Computed values

## Ru(0001), with a full layer of H in fcc hollows, surface Ru atom (bonded to 2 H and 9 Ru, and to N of the adsorbate; 0.1 Å above the adsorbate-free surface's top heavy atom; one of 2 alike) beside intact adsorbed Al(NMe2)3, coverage 0.99 per nm²
r2SCAN on r2SCAN+rVV10 geometries results
remark: a bond of the surface opens
net Bader charge of the ruthenium atom in the ground state: 0.23 e
final-state partial charge on Ru from Bader analysis, including the charge of the core hole: -0.08 e